Q: What does GGA-PBEsol give for BaCd2Pd [Cmcm] (remark: doubtful: the k-mesh, or the interpolation on it, may be too coarse)?
A: The density of states within about 0.2 eV of the Fermi level is 0.476 states/eV per atom.

Task: estimate the MS2 result for BiGaO6S [P312].
Answer: hole mass (harmonic mean over directions) 0.582 m_e

Q: What does GGA-PBEsol give for Au2MnPt9 [P4/mmm] (-0.75% isotropic strain within the (100) plane)?
A: The lattice constant c is 11.75 Å, the density is 20.25 g/cm³, the mean distance to the nearest neighbour is 2.736 Å, the shortest distance from Mn to its first shell of neighbours is 2.695 Å, the longest distance from Mn to its first shell of neighbours is 2.774 Å and the strain normal to the (100) plane is 1.022 %.

Q: What does rVV10 give for hexagonal Sb2Te [P-3m1] ([11-20] axis strained uniaxially by +3%)?
A: The volume is 34 Å³/atom.

Q: What does HSE06 hybrid DFT give for Mg2AlBiO6 [R3]?
A: The mean electron effective mass is 0.43 m_e.

Q: What does GFN1-xTB (tight binding) give for Se3Ti2 [R-3m] ([11-20] axis strained uniaxially by -1%)?
A: The theoretical band gap is 0.0 eV.

Q: What does MACE-MPA-0 (machine-learned potential) give for LaPd6Sb [P4/mmm] (remark: without LO-TO splitting)?
A: The highest zone-center phonon frequency is 157 cm-1.

Q: What does r2SCAN meta-GGA give for AgIr6Ni [P4/mmm] (lattice fixed to that of PtAgIr6)?
A: The density of states within about 0.2 eV of the Fermi level is 0.983 states/eV per atom, the spin polarisation near the Fermi level is -25.75 %, the shear modulus (Hill average) is 116.3 GPa, the Young's modulus (Hill average) is 302.8 GPa, the elastic constant C11 is 373.2 GPa and the elastic constant C12 is 192.4 GPa.